Computed values

We ran r2SCAN on orthorhombic Sc4AsTe3 (space group Cmmm) and found that its ΔE_f is -1.40 eV per atom.
We ran r2SCAN on orthorhombic ReFeNi2 (space group Cmcm) and found that its highest magnetic moment on any atom is 2.56 Bohr magnetons, its magnetization is 0.00 T, its abs(P(E_F)) is 0.00 % and its E(lowest non-FM order) − E(FM) is -123 meV per magnetic atom.